Simulation summary

A-lanthanum oxide, F substitutional on O neighboring a Sr substitutional on La, charge +1, spin 1/2, on the O site with 6 La at a mean 2.73 Å, about C1 symmetry, nucleus: La with 7 O at 2.31 to 2.83 Å, 2.83 Å from the atom with the most spin by HSE06 (remark: a lower, rearranged state exists; the isotropic part lacks core polarization) → isotropic HFCC for lanthanum-139 -20.6 MHz, anisotropic ¹³⁹La hyperfine coupling constant b (A∥ = a + 2b) 4.28 MHz